{"compound": "breaking of the Al-N bond in a cluster model of AlN, Al(OH)2(H2O)-NHAl(OH)2(H2O), on reaction with NH3 in the aqueous phase", "system": "1 M etchant, 3 more waters treated explicitly, bond from the metal to the incoming group forms first", "method": "LC-ωPBE-D3(BJ)/SMD//B3LYP-D4", "remark": "this method missed its lab check; the metal has fewer neighbors than in many solids, so may react far more easily than its film; the metal may hold too few waters; ωB97M-V's barriers on metals are below measured ones; forms with a further bridge, which can be much lower, were left out", "decadic logarithm of the Eyring–Polanyi rate per bond in s⁻¹ at 25 °C with etchant at 1 mol dm⁻³": 1.4}
{"compound": "Hf1 O4 Zr1", "space_group": "Pc, no. 7", "system": "Sc_Hf-N_O complex, polar orthorhombic phase, Hf and Zr in alternate (001) planes, charge +2, at a 3-fold site of O, C1 symmetry, local vibrational mode: the only one", "method": "r²SCAN", "remark": "its lab check passed, but had no case like this", "harmonic frequency [1/cm]": 932, "localised-mode wavenumber in the harmonic approximation for ¹⁵N rather than ¹⁴N on the defect's N site [1/cm]": 912}
{"compound": "transition state 4 for HF2⁻-mediated Si-O bond scission in Si(OSiH3)F2-OSiH3, a cluster model of SiO2, in aqueous solution", "system": "6 further explicit waters, etchant at 1 mol/L, associative path; at this point: Si-O breaks", "method": "ωB97M-V/SMD//B3LYP-D4", "Si-O Wiberg bond order (bond to the leaving group)": 0.07, "IAO partial charge of the central Si [e]": 2.02, "IAO atomic charge on the departing O atom [e]": -0.88}
{"compound": "otherwise clean 2×4-reconstructed GaP(001) with mixed (heteronuclear) dimers", "system": "reaction AsH2C(CH3)3(g) + CH3* → AsHC(CH3)3* + CH4(g) (exchange with a surface group; the molecule's H atom bonds to the surface group's C atom, and the rest of the molecule stays on the surface) at a surface Ga atom, one P neighbour carrying H, 2.36 nm² slab cell", "method": "r²SCAN+rVV10", "ΔZPE (adsorbed reactants → transition state) [eV]": -0.09, "ZPE correction to the TS energy (relative to separated reactants) [eV]": -0.08, "vibrational zero-point contribution to the adsorption energy ΔE_ads in the pre-reaction complex [eV]": 0.01, "change in zero-point energy from isolated reactants to isolated products [eV]": 0.03}
{"compound": "substitutional F on the O site in amorphous Ga-Zn-O (Ga:Zn = 5:1)", "system": "site mean", "method": "r²SCAN", "remark": "a learned potential made the glass; not checked against measurements", "(+1/-1) charge transition level below the CBM [eV]": -0.31}
{"compound": "Sn silicate Sn-O scission by OH⁻ (SnF3-OSi(OH)3 cluster, aqueous phase)", "system": "3 more waters included explicitly, 1 mol dm⁻³ etchant, proceeds by hydrolysis", "method": "ωB97M-V/SMD//B3LYP-D4", "remark": "this method missed its lab check; the metal has fewer neighbors than in many solids, so may react far more easily than its film; the metal may hold too few waters; ωB97M-V's barriers on metals are below measured ones; forms with a further bridge, which can be much lower, were left out", "activation free energy at 25 °C (largest rise from the reactants or any earlier minimum) [kJ mol⁻¹]": 53.1, "decadic logarithm of the Eyring–Polanyi rate per bond in s⁻¹ at 25 °C with etchant at 1 mol dm⁻³": 3.5}
{"compound": "adsorbate-free Mo (110) facet", "system": "surface Mo atom (bonded to 10 Mo, and to Hf of the adsorbate; 0.1 Å below the adsorbate-free surface's top heavy atom) beside intact adsorbed Hf(OtBu)4, θ = 0.65 nm⁻²", "method": "RPBE ΔSCF on r²SCAN+rVV10 geometries", "remark": "its lab check passed, but had no case like this", "binding energy of the Mo 3d5/2 photoemission line (zero at the Fermi level, calibrated using one measured line) [eV]": 227.42, "Mo 3d5/2 BE shift from the substrate signal [eV]": -0.47}
{"compound": "monoclinic HfO2", "system": "H_i-Ta_Hf complex, net spin moment: 1 μB for charge -1, 2 μB for charge -2, metastable defect configuration for charge -1", "method": "r²SCAN + one-dimensional multiphonon theory with HSE06 coupling", "remark": "the pair isn't bound at some charges; from an extrapolated curve; such values missed their lab check badly, and real capture can be far faster", "direct multiphonon electron capture cross-section at 300 K, charge state -1 [cm²]": 4.7e-18}
{"compound": "Mg-doped AlP (F-43m, 3.8×10²⁰ cm⁻³, 1.56% of Al sites substituted)", "system": "regularly spaced neutral dopants, constrained to the pristine r2SCAN cell, no SO coupling", "method": "r²SCAN", "remark": "the same calculation in HSE06 missed its lab check", "calculated band-gap change ΔE_g for jellium hole doping of the pure host to the same carrier concentration [eV]": 0.013, "Drude effective mass of the pure host with as many valence-band holes on a homogeneous negative background [m_e]": 0.628, "unscreened plasmon energy of the undoped host at matched hole density in a homogeneous neutralizing background [eV]": 0.913}
{"compound": "TaI5* → TaI4* + I* on the Al-terminated Al3Ta(110) surface with 5.0 C2H5/nm² preadsorbed", "system": "slab area 1.4 × 10⁻¹⁴ cm² per cell", "method": "RPBE//rev-vdW-DF2", "remark": "the layer rearranges into a higher form than its reference, and a lower one may exist; it binds differently on the clean surface", "transition-state destabilization relative to the clean surface, both energies referenced to the gas (positive = less stable) [eV]": 2.28}
{"compound": "diamond (110) face with all other surface sites capped by H atoms", "system": "reaction C2H4(g) → C2H4* (addition to dangling bonds; one C atom bonds to each site) at two top atoms that face each other across a trough (bare C and bare C), slab model with a 1.07 nm² lateral cell", "method": "RPBE//r²SCAN+rVV10", "remark": "r2SCAN+rVV10 missed its lab check on barriers", "transition-state energy relative to the adsorbed state [eV]": 0.78, "apparent activation energy (TS relative to the separated reactants) [eV]": 0.98, "energy barrier of the reverse step [eV]": 3.44, "overall energy barrier (largest rise from any state to a later one) [eV]": 0.98}
{"compound": "Al vacancy in the near-interface region of Si3N4 on polar-face Al0.25Ga0.75N", "system": "Al0.25Ga0.75N (000-1) N-face against Si3N4, interface 2, 3.9 Å into Al0.25Ga0.75N, site bonded to 4 N", "method": "HSE06", "remark": "one site in one model; this method missed its lab check", "E_T,vert(0→-1) − E_V(Al0.25Ga0.75N) [eV]": 2.32, "energy gained by relaxing the defect in charge state -1 from the geometry of charge state 0 [eV]": 0.74, "E_T,vert(-1→0) − E_V(Al0.25Ga0.75N) [eV]": 0.98, "energy gained by relaxing the defect in charge state 0 from the geometry of charge state -1 [eV]": 0.60, "ΔQ (0/-1) [amu^½ Å]": 1.5}
{"compound": "Al1 Co1", "space_group": "Pm-3m, no. 221", "system": "one-dimensional strain normal to (111), laterally clamped", "method": "RPBE", "true axial stress σ_t under 36% tensile strain [GPa]": 28.5}
{"compound": "amorphous InGaZnO4 surface model (OH coverage = 6.9 nm⁻²)", "system": "band of the Ga-O stretch of OH bonded to Ga and W (mixed with the antisymmetric W-F stretch of F bonded to W; Ga-F stretch of F bonded to Ga and W; one mode per cell) at the reacting site before the step O-WF5* + H2O → O-WF4(OH)* + HF (earlier: WF6 binds at O-H and loses F as HF), computational cell 1.2 nm² in area", "method": "rev-vdW-DF2", "remark": "one small patch, and a learned potential made the glass", "mean internuclear distance r of the bonds taking part in the stretch [Å]": 1.981}
{"compound": "amorphous oxide of Ga and Zn in the atomic ratio 1:5", "system": "Ga atom (bonded to 5 O; to 4 O without the defect; 3.79 Å from the defect) at an O vacancy (charge 0; the missing O was bonded to 1 Ga and 3 Zn; nearest metals Zn at 1.6 Å, Ga at 1.6 Å, Zn at 2.4 Å, Zn at 2.4 Å and Ga at 3.2 Å)", "method": "r²SCAN", "remark": "such values missed their lab check; a learned potential made the glass", "⁷¹Ga C_Q [MHz]": 7.8, "quadrupole asymmetry parameter η": 0.56}
{"compound": "β-Ga2O3", "space_group": "C2/m", "system": "Be on Ga's site next to Hf on Ga's site, charge 0, at a 6-fold site of Ga and a 4-fold site of Ga, C1 symmetry", "method": "PBEsol at r²SCAN's lattice", "mean Be–O distance (defect Be to 2 O neighbours) [Å]": 1.652}
{"compound": "reactant complex of the gas-phase reaction Mo(CO)5 + Si(OH)3(Si(OH)3) → Mo(Si(OH)3)2(CO)5", "system": "singlet; second reactant: a molecular model of an oxygen vacancy, which is an Si-Si bond; surface modeled: silica", "method": "PW6B95-D3(BJ)//ωB97X-D3(BJ)", "remark": "not checked against measurements", "H − H(separated reactants) at 298 K [kJ mol⁻¹]": -97.0}
{"compound": "sinoite (Si2N2O)", "system": "O_N-B_Si complex, q = +1, S = 1/2, approximately C1 symmetry", "method": "r²SCAN on HSE06 geometries", "N↑ − N↓ summed over all B atoms [electrons]": -0.01, "N↑ − N↓ summed over all N atoms [electrons]": 0.92, "N↑ − N↓ summed over all O atoms [electrons]": 0.11, "N↑ − N↓ summed over all Si atoms [electrons]": -0.02}
{"compound": "amorphous In-Zn oxide (In:Zn = 2:1)", "system": "O atom (of a hydroxyl; neighbours In at 2.25 Å (which has 6 O), In at 2.29 Å (6 O), In at 2.30 Å (6 O); H at 0.983 Å; 0.98 Å from the defect) at interstitial H (charge +1; as a hydroxyl; nearest metals Zn at 2.4 Å, In at 2.5 Å, In at 2.6 Å, In at 2.7 Å and Zn at 2.8 Å), 1 eV broadening, energy scale calibrated to ZnO's measured peak", "method": "r²SCAN with a full core hole", "remark": "such values missed their lab check; a learned potential made the glass", "oxygen K-edge photoabsorption onset (defined by σ reaching 0.25 Mb) [eV]": 533.55, "O K-edge XAS centroid (528–548 eV) [eV]": 538.95, "O K-edge XAS peak position (1st of 3 peaks) [eV]": 535.3, "hν at the 2nd of 3 O K-edge absorption maxima [eV]": 537.5, "E_peak (O K-edge absorption, peak 3 of 3) [eV]": 544.6}
{"compound": "adsorbate-free Si0.75Ge0.25(001)-2×1", "system": "band of the Si-Si stretch of SiH bonded to two Cl and Si (mixed with the symmetric Si-Cl stretch of Cl bonded to Si; motion of the slab's own bonds; one mode per cell) at the reacting site after the step SiH2Cl2(g) → SiHCl2* + H* (at the two atoms of one dimer (bare Si and bare Si)), computational cell 2.4 nm² in area", "method": "rev-vdW-DF2", "remark": "not checked against measurements; the product may have lower forms", "I_IR per cell (E ⊥ surface) [km/mol]": 6.7}
{"compound": "zinc-blende GaAs", "space_group": "F-43m", "system": "B on Ga's site next to a vacancy of Ga, charge 0, spin 3/2, about Cs symmetry, nucleus: As with 4 Ga at 2.45 to 2.47 Å, 7.27 Å from the atom with the most spin, mean of 2 alike", "method": "PBEsol on HSE06 geometries", "remark": "the ground state is unsure; not a gapped ground state in this method; rough, as it's sensitive to the k-mesh", "⁷⁵As NQCC [MHz]": 18.8}
{"compound": "reaction Mo(N(CH3)2)4* + H* → Mo(N(CH3)2)3* + HN(CH3)2* on Mo/Si-terminated tetragonal MoSi2(110)", "method": "optB88-vdW//rev-vdW-DF2", "remark": "the same calculation in rev-vdW-DF2 missed its lab check; the saddle is only one stage's, and another may be higher; DFT didn't follow the whole path", "ΔE‡ from the separately adsorbed reactants [eV]": 1.36}
{"compound": "Hf(cyclo[CCHCHCHCH])(N(CH3)2)3 adsorbed on Hf/N-terminated HfN(100)", "method": "rev-vdW-DF2", "remark": "an adsorbate's ring lies on the surface, and has nearly left its metal", "r(Hf–C) within the adsorbate [Å]": 2.24, "longest intra-adsorbate C-C bond length [Å]": 1.46}
{"compound": "Cu(110) (clean surface)", "system": "ordered monolayer of the amine C10H6F17N (R-NH2 → RNH2*, R = 1H,1H,2H,2H-perfluorodecyl), 2.79 molecules/nm², 1 per cell", "method": "optB88-vdW on rev-vdW-DF2 geometries", "remark": "not checked against measurements; a thicker slab binds a little more weakly", "grafting energy per molecule from the vapour onto the ungrafted surface (favourable when negative) [eV]": -2.04}